First-principles data

* thermal TiAl ALD with the precursor Ti(CH3)Cl3 followed by the co-reactant AlH(CH3)2 on aluminum-terminated γ-phase TiAl(110), doses: 10 Pa for 2 s then 100 Pa for 10 s, with 5 s purges: a mean-field microkinetic model on optB88-vdW//rev-vdW-DF2 (worse than guessing on published processes) (remark: this model missed its lab check; growth from the precursor alone may be false; the model has no sink for the precursor's carbon, so any that stays limits growth; some by-products' volatility is assumed; saturation is unsure, as dense layers rebuild the surface; self-limited growth, with solid TiC favoured; the amount may depend on the film's assumed reach) net Al gain per ALD cycle at a substrate temperature of 200 °C 8.1 atoms/nm², net Ti gain per ALD cycle at a substrate temperature of 200 °C 7.9 atoms/nm²
* thermal-mode ALD of RhAl, step 1 RhCl3, step 2 AlI3, step 3 H2, on the RhAl(110) growth surface with both Al and Rh in the terminating layer, doses: 10 Pa for 2 s then 100 Pa for 10 s then 100 Pa for 10 s, with 5 s purges: a mean-field microkinetic model on rev-vdW-DF2 (worse than guessing on published processes) (remark: this model missed its lab check; growth from the precursor alone may be false; saturation is unsure, as dense layers rebuild the surface; by-products leave only because the model's crowding weakens their binding; unlimited, CVD-like growth from an endless supply of gas; growth may be false, as a reactant would probably just condense) net Al gain per ALD cycle at a substrate temperature of 200 °C 3.5 atoms/nm², net Rh gain per ALD cycle at a substrate temperature of 200 °C 3.5 atoms/nm², net Al gain per ALD cycle at a substrate temperature of 300 °C 160 atoms/nm², net Rh gain per ALD cycle at a substrate temperature of 300 °C 160 atoms/nm², net Al gain per ALD cycle at a substrate temperature of 400 °C 5000 atoms/nm², net Rh gain per ALD cycle at a substrate temperature of 400 °C 5000 atoms/nm²
* Co(iPr-dad)2/purge/Al(CH3)3/purge/H2/purge cycle for thermal CoAl ALD on the Al/Co-terminated CoAl(110) substrate, doses: 10 Pa for 2 s then 100 Pa for 10 s then 100 Pa for 10 s, with 5 s purges, iPr-dad: 1,4-diisopropyl-1,4-diazabutadiene: a mean-field microkinetic model on optB88-vdW//rev-vdW-DF2 (worse than guessing on published processes) (remark: this model missed its lab check; the model has no sink for the precursor's carbon, so any that stays limits growth; self-limited growth, off the film's composition) net Al gain per ALD cycle at a substrate temperature of 400 °C 3.8 atoms/nm², net Co gain per ALD cycle at a substrate temperature of 400 °C 0.89 atoms/nm²
* Ni(CH2CHCH2)2/AlH3(N(CH3)3) thermal ALD process for NiAl on Al/Ni-terminated NiAl(110), doses: 10 Pa for 2 s then 100 Pa for 10 s, with 5 s purges: a mean-field microkinetic model on rev-vdW-DF2 (worse than guessing on published processes) (remark: this model missed its lab check; growth from the precursor alone may be false; the model has no sink for the precursor's carbon, so any that stays limits growth; the cycles deposit an excess of the co-reactant's metal, off the film's composition; the amount may depend on the film's assumed reach; the co-reactant alone keeps depositing its own metal) net Al gain per ALD cycle at a substrate temperature of 300 °C 1.2e+07 atoms/nm², net Ni gain per ALD cycle at a substrate temperature of 300 °C 4.0 atoms/nm², net Al gain per ALD cycle at a substrate temperature of 400 °C 1.1e+07 atoms/nm², net Ni gain per ALD cycle at a substrate temperature of 400 °C 3.5 atoms/nm²
* thermal ALD growth of Al3Ta on aluminum-terminated Al3Ta(110) from cyclopentadienyltantalum tetracarbonyl followed by AlH(CH3)2, doses: 10 Pa for 2 s then 100 Pa for 10 s, with 5 s purges: a mean-field microkinetic model on rev-vdW-DF2 (worse than guessing on published processes) (remark: this model missed its lab check; the model has no sink for the precursor's carbon, so any that stays limits growth; the cycles deposit an excess of the co-reactant's metal, with solid C favoured; the co-reactant alone keeps depositing its own metal) net Al gain per ALD cycle at a substrate temperature of 200 °C 2.5 atoms/nm², net Ta gain per ALD cycle at a substrate temperature of 200 °C 0.00 atoms/nm²
* thermal ALD of RuAl on Al-terminated RuAl(100) from RuCp2, then Al(N(CH3)2)3, then H2, doses: 10 Pa for 2 s then 100 Pa for 10 s then 100 Pa for 10 s, with 5 s purges: a mean-field microkinetic model on RPBE//rev-vdW-DF2 (worse than guessing on published processes) (remark: this model missed its lab check; the model has no sink for the precursor's carbon, so any that stays limits growth; the cycles deposit an excess of the co-reactant's metal; the co-reactant alone keeps depositing its own metal) net Al gain per ALD cycle at a substrate temperature of 300 °C 11 atoms/nm², net Ru gain per ALD cycle at a substrate temperature of 300 °C 0.00 atoms/nm², net Al gain per ALD cycle at a substrate temperature of 400 °C 39 atoms/nm², net Ru gain per ALD cycle at a substrate temperature of 400 °C 0.00 atoms/nm²
* thermal ALD of Al3Ti on Al-terminated Al3Ti(110) from Ti(C6H6)2, then AlI3, then H2, doses: 10 Pa for 2 s then 100 Pa for 10 s then 100 Pa for 10 s, with 5 s purges: a mean-field microkinetic model on RPBE//rev-vdW-DF2 (worse than guessing on published processes) (remark: this model missed its lab check; the model has no sink for the precursor's carbon, so any that stays limits growth; no growth of Al3Ti; that may be false, as this functional puts deposition too far uphill) net Al gain per ALD cycle at a substrate temperature of 100 °C 0.00 atoms/nm², net Ti gain per ALD cycle at a substrate temperature of 100 °C 0.00 atoms/nm², net Al gain per ALD cycle at a substrate temperature of 200 °C -0.054 atoms/nm², net Ti gain per ALD cycle at a substrate temperature of 200 °C -0.018 atoms/nm²